Computed values

r2SCAN+rVV10 predicts that Sc2SnTe4 (space group C2/m) has an elastic constant C11 of 57.8 GPa, an elastic constant C12 of 27.9 GPa, an elastic constant C13 of 25.2 GPa, an elastic constant C22 of 72.3 GPa, an elastic constant C23 of 23.4 GPa and an elastic constant C33 of 72.2 GPa. r2SCAN gives Pd3Au4In (space group Immm) a 4d-projected electron count per Pd site in the occupied bands of 9.4, a band center ε_4d − EF of occupied Pd states of -2.52 eV, a 5d-projected electron count per Au site in the occupied bands of 9.7, a band center ε_5d − EF of occupied Au states of -4.34 eV, a 5s-projected electron count per In site in the occupied bands of 1.2 and a band center ε_5s − EF of occupied In states of -6.34 eV. r2SCAN+rVV10 predicts that CsTbZnSe3 (space group Cmcm) has a mh* along a of 0.26 mₑ, an effective mass of holes in the c direction of 2.3 mₑ and a hole effective mass along the b axis of 4.2 mₑ. r2SCAN gives SrAu5Ga (space group I-4m2) an interband ε2 at 0.5 eV of 71, an interband ε2 at 0.75 eV of 71, an interband ε2 at 1 eV of 43, an interband ε2 at 1.25 eV of 31, an interband ε2 at 1.5 eV of 24 and an interband ε2 at 2 eV of 21. r2SCAN predicts that Sc2SiSe (space group R-3m) has a modulus of elasticity in shear of 48.5 GPa, a Young's modulus of 121 GPa, a ν of 0.25, a density ρ of 3.96 g/cm3, an incompressibility K of 79.3 GPa and a universal elastic anisotropy (AU) of 0.64. r2SCAN predicts that TbTmMgS4 (space group Imma) has an electron effective mass for density of states calculations of 0.45 mₑ, an effective density of states in the conduction band at 300 K of 7.6e+18 per cm³, an energy distance from the lowest conduction band to the next of 0.41 eV, a hole effective mass of 1.2 mₑ, a density of states effective mass of holes of 2.7 mₑ and an effective valence band density of states (300 K) of 1.1e+20 per cm³. r2SCAN+rVV10 predicts that Cs2BaCu2Cl6 (space group C2/m) has a closest Cu–Cl contact distance of 2.22 Å, a closest Ba–Cl contact distance of 3.00 Å and a closest Cs–Cl contact distance of 3.44 Å. r2SCAN+U+rVV10 predicts that KMgTiCl6 (space group C2/c) has an effective valence band density of states (300 K) of 4.7e+20 per cm³, a VB1–VB2 splitting in the spin channel of the VBM of 0.00 eV and a ΔE to VB top of opposite spin of 1.83 eV.